Calculated properties

Within r2SCAN meta-GGA, Ca13Al14 (C2/m) is found to have a mean energy for a set of vacant lattice sites of 0.73 eV.

Mn2OsGe5 (P-4n2, No. 118) was studied in r2SCAN meta-GGA, where its mean energy for a set of vacant lattice sites equals 0.28 eV.